| Compound | Case | Theory | Net moment [μB per atom] |
|---|---|---|---|
| CrP | (001) film, about 9 Å thick, with Sb for the outermost P | GGA-PBEsol | 0.47 |